DFT results

We ran DFT (r2SCAN) on CdMgSb2 (#19) (temperature: 300) and found that its lattice thermal conductivity along the most conductive direction at 300 K (BTE, r2SCAN) is 2.03 W/m·K, its average lattice thermal conductivity κL at 300 K without isotope scattering (Boltzmann transport equation, r2SCAN) is 1.87 W/m·K, its τ_4ph⁻¹/τ_tot⁻¹ for heat-carrying modes (r2SCAN-BTE, T = 300 K) is 9.0 %, its phonon mean free path at which the normalized cumulative κL reaches 0.5 (BTE with r2SCAN, T = 300 K) is 112.8 nm, its r2SCAN-BTE κl ∥ a at 300 K is 2.03 W/m·K and its phonon thermal conductivity along b at 300 K from r²SCAN Boltzmann transport calculations is 1.69 W/m·K.
We ran a thermal average over PBEsol's bands (fitted to HSE06's, with spin-orbit coupling) on CoVSi (#216) (carriers: holes) and found that its m*h,cond (HSE06 bands) is 1.378 m_e.
We ran r²SCAN+rVV10 on VTlCl6 (#15) and found that its enthalpy of formation is -1.3 eV atom⁻¹.
When Sc2WN4 (Fd-3m) (temperature: 300) is calculated with Boltzmann equation in r²SCAN, the average κL (r2SCAN, 300 K) is 19.1 W/m·K, the smallest eigenvalue of the κL tensor at 300 K (r2SCAN-BTE) is 19.15 W/m·K, the anisotropy factor κ_lat(max)/κ_lat(min) at T = 300 K from the BTE with the r2SCAN meta-GGA is 1.00, the r2SCAN BTE mode-averaged phonon linewidth normalized by frequency at 300 K is 1.54 % and the fractional contribution of intermode tunnelling to κph at T = 300 K from the phonon Boltzmann equation in r2SCAN is 2.12 %.
When the (11-20) surface of CaAl3 (R-3m) is calculated with DFT (r2SCAN), the E_vac − EF is 4.0 eV.
We ran DFT (r2SCAN) on TcTi3Zr5 (#146) and found that its enthalpy of formation is -0.1 eV atom⁻¹.
We ran DFT (r2SCAN) on K2Cs2O (#63) and found that its shear modulus G is 3 GPa and its Young's modulus is 8 GPa.
We ran DFT (r2SCAN) on the (111) surface of Tl3Hg (#221) and found that its E_surf is 0.3 J m-2.